First-principles data

Sc2In3GaN6 (Pm), neutral In-on-Sc antisite (site 2 of 2), simulation box of 24 atoms by hybrid DFT (HSE06) => calculated maximum bandgap in the neighbourhood of the Fermi energy 1.480 eV, calculated highest occupied to lowest unoccupied eigenvalue gap 1.480 eV
La2NiGaSi2 (Imm2), (010) slab, 8.4 Å thick by DFT (r2SCAN) => density of states N(E) averaged over approximately E_F ± 0.2 eV 0.506 states/eV per atom
Rh2Sn3Pb (Fmm2) by LAK => density of states N(E) averaged over approximately E_F ± 0.4 eV 0.400 states/eV per atom
MgZr2Pd9 (P4/mmm), neutral Mg-on-Pd antisite (site 2 of 4), 24-atom supercell, referenced to the pure elements by DFT (PBEsol) => ΔE_f 0.42 eV
SrSiAs2, (110) slab, slab thickness of about 10 Å, indexed in the ordered cell, As atoms nearest the surface replaced with P by DFT (PBEsol) => electron affinity 3.06 eV
ordered Pd2NiSi2.5Ge1.5 (Cm) by HSE12s => calculated E_g 0.00 eV
Ba2Pt3AuGa4 (P-4m2) by optB86b-vdW => density of states N(E) averaged over approximately E_F ± 0.4 eV 0.550 states/eV per atom
Ti2RuAu (P4/mmm), (110) surface, 10.7 Å film by hybrid DFT (HSE06) => calculated E_g 0.00 eV
ordered Cs0.5Rb0.5HCl2 (I422) by DFT (r2SCAN) => conduction-band effective mass 0.44 m_e
KBaTa2O6 (I4/mmm) by r2SCAN+D3(BJ) => density of states N(E) averaged over approximately E_F ± 0.4 eV 0.172 states/eV per atom
cadmium germanium nitride, (010) slab, slab thickness of about 14 Å, indexed in the ordered cell, Cd atoms nearest the surface replaced with Zn by DFT (PBEsol) => electron affinity 5.11 eV
La2CoZnBi (P4/mmm) by AM05 => density of states N(E) averaged over approximately E_F ± 0.4 eV 0.461 states/eV per atom